Simulation summary

| crystal | space group | method | remark | ΔHf [eV/atom] |
|---|---|---|---|---|
| CdHg2ZnTe4 | R3m | rev-vdW-DF2 | doubtful: it includes the strain energy of another functional's geometry | -0.22 |